First-principles data

At the PBEsol on r2SCAN geometries level, a bismuth-on-silicon substitution (Bi(Si)) in titanium disilicide (Fddd) (remark: not checked against measurements) shows a solution energy of Bi relative to bulk Bi and bulk Si of 2.39 eV.

At the optB86b-vdW on r2SCAN geometries level, a palladium-on-scandium substitution (Pd(Sc)) in ScAl (Pm-3m) (chemical potentials bounded by the elemental phases or spontaneous vacancy formation, competing compounds not considered) (remark: not checked against measurements; may not be converged with the cell's size) shows a solution energy of Pd under Sc-rich conditions, relative to bulk Pd of -0.44 eV and a solution energy of Pd under Al-rich conditions, relative to bulk Pd of -1.39 eV.

According to PBEsol on r2SCAN geometries, a silicon-on-nitrogen substitution (Si(N)) in divanadium nitride (P-31m) (lowest-energy inequivalent site) (remark: not checked against measurements) has an E_sol(Si) vs. bulk Si and N2 of 5.77 eV.

According to PBEsol on rescaled r2SCAN geometries, He bound to the Ru vacancy in Ru2Al3 (I4/mmm) (9 Al and 5 Ru around He, counting the energy to form the vacancy, He dissolved from its own gas, removed Ru placed in a pure Ru reservoir) (remark: not checked against measurements) has a solution energy without ZPE correction of 3.83 eV and a solution energy including r2SCAN zero-point energy of 3.91 eV.